DFT results

Formula  Symmetry  System  Method  Minimum distance between the two platinum atoms [Å]
Ge₄Pd₇PtSi₄  Cm  well-separated dopants  r²SCAN  4.090